formula	case	functional	remark	result
O vacancy near the amorphous ZrO$_{2}$/amorphous Al$_{2}$O$_{3}$ interface	4.1 Å into the amorphous Al2O3 from interface 1, at a site bonded to 3 Al	DFT-HSE06	one site in one model; a nearby site is lower; a lower state of another sort isn't counted; includes a wider rearrangement of the stack; not converged with the cell's size; a lower structure may be missing; this method missed its lab check	ε(+2/+1) − E$_{VBM}$, a-ZrO$_{2}$ 4.17 eV; trap depth below the conduction band of amorphous ZrO$_{2}$, +2/+1 transition 0.89 eV; ε(+2/+1) − E$_{VBM}$, a-Al$_{2}$O$_{3}$ 4.08 eV; trap depth below the conduction band of amorphous Al$_{2}$O$_{3}$, +2/+1 transition 1.35 eV
O vacancy near the amorphous ZrO$_{2}$/amorphous SiO$_{2}$ interface	0.3 Å into the amorphous SiO2 from interface 2, at a site bonded to 1 Si + 2 Zr	DFT-r2SCAN	one site in one model; a metastable level in HSE06; the same calculation in HSE06 missed its lab check	ε(+1/0) − E$_{VBM}$, a-ZrO$_{2}$ 2.41 eV